DFT (r2SCAN) run on Cs2RuCl5Br in I4mm, tetragonal, uniaxial [100] strain of +0.75% finished: density of states within about 0.2 eV of the Fermi level = 0.552 states/eV per atom, spin polarisation near the Fermi level = -100 %, largest spin moment on one atom = 1.507 μB, energy relative to the unstrained cell = 0.029 meV/atom, uniaxial stress, positive in tension = 0.138 GPa